Task: estimate the PBEsol (partly with r2SCAN force constants) + T-matrix and Boltzmann transport result for Na in an interstitial position (Na_{i}) in c-BN (charge +1, no free-carrier scattering, 1e20 defects/cm³) (remark: the same calculation in r2SCAN missed its lab check on dopants that give free carriers; the defect's scattering is probably a little low).
Answer: 200 K lattice thermal conductivity 604 W m-1 K-1, 400 K lattice thermal conductivity 257 W m-1 K-1 and 600 K lattice thermal conductivity 211 W m-1 K-1

Q: What does HSE06 (partly with r2SCAN force constants) + T-matrix and Boltzmann transport give for interstitial O in wurtzite GaN (space group P63mc) (neutral, 1e20 defects/cm³, averaged over directions) (remark: the same calculation in r2SCAN missed its lab check)?
A: The 200 K lattice thermal conductivity is 122 W m-1 K-1, the 400 K lattice thermal conductivity is 77.2 W m-1 K-1 and the 600 K lattice thermal conductivity is 57.7 W m-1 K-1.

Q: What does r2SCAN + T-matrix and Boltzmann transport give for a Pt substitutional (PtC) in C (space group #227) (charge -1, 3 unpaired electrons, no free-carrier scattering, 1e20 defects/cm³) (remark: this method missed its lab check on dopants that give free carriers; leaves out scattering by the defect's spin or reorientation)?
A: The 200 K lattice thermal conductivity is 479 W m-1 K-1, the 400 K lattice thermal conductivity is 430 W m-1 K-1 and the 600 K lattice thermal conductivity is 393 W m-1 K-1.

Q: What does HSE06 (partly with r2SCAN force constants) + T-matrix and Boltzmann transport give for a substitutional La impurity at the Al site (LaAl) in zinc-blende AlAs (space group #216) (neutral, 1e20 defects/cm³) (remark: the same calculation in r2SCAN missed its lab check; from a small supercell, whose images affect the defect strongly)?
A: The 200 K lattice thermal conductivity is 32.5 W m-1 K-1, the 400 K lattice thermal conductivity is 21.8 W m-1 K-1 and the 600 K lattice thermal conductivity is 16.7 W m-1 K-1.

Q: What does HSE06 (partly with r2SCAN force constants) + T-matrix and Boltzmann transport give for Se on O's site in β-Ga2O3 (space group C2/m) (threefold (two octahedral Ga neighbors) O site, neutral, 1e20 defects/cm³, averaged over directions) (remark: the same calculation in r2SCAN missed its lab check)?
A: The 200 K lattice thermal conductivity is 22.3 W m-1 K-1, the 400 K lattice thermal conductivity is 10.6 W m-1 K-1 and the 600 K lattice thermal conductivity is 7.10 W m-1 K-1.

Q: What does PBEsol (partly with r2SCAN force constants) + T-matrix and Boltzmann transport give for a substitutional Cu impurity at the Si site (CuSi) in 4H-CSi (4H polytype, hexagonal (h) Si site, neutral, 3 unpaired electrons, 1e20 defects/cm³, averaged over directions) (remark: the same calculation in r2SCAN missed its lab check; leaves out scattering by the defect's spin or reorientation; from a small supercell, whose images affect the defect strongly)?
A: The 200 K lattice thermal conductivity is 320 W m-1 K-1, the 400 K lattice thermal conductivity is 135 W m-1 K-1 and the 600 K lattice thermal conductivity is 91.4 W m-1 K-1.

Q: What does r2SCAN + T-matrix and Boltzmann transport give for a substitutional Sb impurity at the Mg site (SbMg) in rock-salt MgO (charge +1, no free-carrier scattering, 1e20 defects/cm³) (remark: this method missed its lab check on dopants that give free carriers; the defect's scattering is probably a little low)?
A: The 200 K lattice thermal conductivity is 50.1 W m-1 K-1, the 400 K lattice thermal conductivity is 28.3 W m-1 K-1 and the 600 K lattice thermal conductivity is 19.3 W m-1 K-1.

Task: estimate the r2SCAN + T-matrix and Boltzmann transport result for a substitutional Si impurity at the Ga site (SiGa) in cubic GaP (charge +1, no free-carrier scattering, 1e20 defects/cm³) (remark: this method missed its lab check on dopants that give free carriers; the defect's scattering is probably a little low).
Answer: 200 K lattice thermal conductivity 107 W m-1 K-1, 400 K lattice thermal conductivity 54.5 W m-1 K-1 and 600 K lattice thermal conductivity 35.5 W m-1 K-1

Q: What does HSE06 (partly with r2SCAN force constants) + T-matrix and Boltzmann transport give for a substitutional Zr impurity at the Si site (ZrSi) in β-N4Si3 (space group #176) (neutral, 1e20 defects/cm³, averaged over directions) (remark: the same calculation in r2SCAN missed its lab check; may not be converged in the phonon mesh; this method makes the pure crystal's conductivity far too high)?
A: The 200 K lattice thermal conductivity is 90.5 W m-1 K-1, the 400 K lattice thermal conductivity is 55.4 W m-1 K-1 and the 600 K lattice thermal conductivity is 41.3 W m-1 K-1.

Q: What does HSE06 (partly with r2SCAN force constants) + T-matrix and Boltzmann transport give for Ir on Al's site in alpha-Al2O3 (space group R-3c) (neutral, 1e20 defects/cm³, averaged over directions) (remark: the same calculation in r2SCAN missed its lab check)?
A: The 200 K lattice thermal conductivity is 37.2 W m-1 K-1, the 400 K lattice thermal conductivity is 19.0 W m-1 K-1 and the 600 K lattice thermal conductivity is 13.4 W m-1 K-1.

Q: What does HSE06 (partly with r2SCAN force constants) + T-matrix and Boltzmann transport give for a substitutional Al impurity at the In site (AlIn) in ZB InP (neutral, 1e20 defects/cm³) (remark: the same calculation in r2SCAN missed its lab check)?
A: The 200 K lattice thermal conductivity is 52.0 W m-1 K-1, the 400 K lattice thermal conductivity is 28.8 W m-1 K-1 and the 600 K lattice thermal conductivity is 19.4 W m-1 K-1.

Task: estimate the PBEsol (partly with r2SCAN force constants) + T-matrix and Boltzmann transport result for Ni in an interstitial position (Ni_{i}) in c-Si (neutral, 1e20 defects/cm³) (remark: the same calculation in r2SCAN missed its lab check; rough, as an atom is too loosely held to be harmonic).
Answer: 200 K lattice thermal conductivity 91.4 W m-1 K-1, 400 K lattice thermal conductivity 49.3 W m-1 K-1 and 600 K lattice thermal conductivity 34.6 W m-1 K-1